Calculated properties

Zn<sub>3</sub>Se<sub>2</sub>Te (space group Imm2) by HSE06 hybrid DFT => formation energy -0.77 eV/atom
In<sub>3</sub>BSb<sub>4</sub> (space group I-42m) by MACE-MPA-0 (machine-learned potential) => formation energy 0.07 eV/atom
SnIn<sub>2</sub>ZnO<sub>6</sub> (space group R3), +2.4% [0001] uniaxial strain, lateral dimensions fixed by MACE-MPA-0 (machine-learned potential) => energy relative to the unstrained cell 4.059 meV/atom, uniaxial stress, positive in tension 4.214 GPa
As<sub>4</sub>Se<sub>5</sub> (space group P2<sub>1</sub>/m) by HSE06+D3(BJ) => mean electron effective mass 0.43 m_e